Within DFT-PBEsol, GdCu2Ge2 in I4/mmm is found to have a lattice constant a of 4.030 Å, a cell length c of 10.15 Å, a mass density of 8.651 g/cc, a mean NN distance of 2.545 Å and a minimum distance between any two atoms of 2.406 Å. As measured, it has a = 4.057, c = 10.248 Å (CeAl2Ga2 type).
Within DFT-r2SCAN, Sn5Ge5Si2 in Pm is found to have a lattice constant a of 7.376 Å, a unit-cell edge length b of 4.255 Å and a cell length c of 10.41 Å.
MoPt2 in Cmcm was studied in DFT-r2SCAN, where its lattice constant a equals 8.325 Å, its unit-cell edge length b equals 4.830 Å and its cell length c equals 4.524 Å.
Within DFT-HSE06, substitutional Sb on the Te site (Sb_Te) in Ga2S2Te in I4_1md (1 in 8) is found to have a lattice constant a of 7.160 Å, a cell length c of 10.29 Å, a doped-site bond distance d_avg, averaged over the 2 nearest neighbours of 2.629 Å and a change in average atomic volume of -0.034 %.